Simulation summary

| Formula | Case | Method | Remark | Quadrupole coupling C_Q of ¹¹⁵In [MHz] | Field-gradient asymmetry η |
|---|---|---|---|---|---|
| a-InGaZnO4 (cooling rate 270 K/ps) | In atom (bonded to 6 O; 2.92 Å from the defect) at interstitial H (charge -1; as a hydroxyl; nearest metals Zn at 2.6 Å, In at 2.7 Å, In at 2.7 Å, In at 2.7 Å and In at 2.9 Å) | r2SCAN | such values missed their lab check, which had only other elements; a learned potential made the glass; it may ionize in a larger cell; metals trap two of the electrons, and in HSE06 such forms are almost never as stable as charge +1; the sign means little, as η is near 1 | 277 | 0.92 |